DFT results

monoclinic hafnium(IV) oxide, In-for-Hf substitution adjacent to a Sn-for-Hf substitution, charge 0, spin 1/2, about C1 symmetry, nucleus: Sn with 7 O at 2.03 to 2.44 Å, part of the defect, 5.22 Å from the atom with the most spin; DD-PBE0 on HSE06 geometries (remark: a lower, rearranged state exists); spin-up minus spin-down electron count in the atom's Voronoi cell 0.000 electrons
4H-SiC (P63mc), interstitial Pt, 4H polytype, charge -1, spin 1/2, about C1 symmetry, nucleus: C with 4 Si at 1.85 to 1.89 Å, 1.85 Å from the atom with the most spin; r2SCAN on HSE06 geometries; spin-up minus spin-down electron count in the atom's Voronoi cell 0.045 electrons